Y2ZnO4 (space group C2/m); r²SCAN; energy separation ΔE to the next valence band 0.21 eV
C6H9KO8 (space group P2_1); r²SCAN+rVV10; energy separation ΔE to the next valence band 0.00 eV
6H-RbMgCl3; r²SCAN+rVV10; energy separation ΔE to the next valence band 0.00 eV
KSr2LaSe4 (space group P2/m); r²SCAN+rVV10; energy separation ΔE to the next valence band 0.00 eV
MgAl2B28 (space group P1); r²SCAN; energy separation ΔE to the next valence band 0.07 eV
Ba4Se3S (space group Cmmm); r²SCAN+rVV10; energy separation ΔE to the next valence band 0.00 eV
Ba3Sn2As4 (space group C2/c); r²SCAN+rVV10; energy separation ΔE to the next valence band 0.13 eV
BaCuAsS4 (space group I-4); r²SCAN+rVV10; energy separation ΔE to the next valence band 0.49 eV
OsSi2 (space group Cmce); r²SCAN; energy separation ΔE to the next valence band 0.07 eV
Mg4SnSi (space group P4/mmm); r²SCAN; energy separation ΔE to the next valence band 0.00 eV
Ba5Ag2F12 (space group C2/m); r²SCAN; energy separation ΔE to the next valence band 0.03 eV
Nd3SbO7 (space group Cmcm); r²SCAN; energy separation ΔE to the next valence band 0.03 eV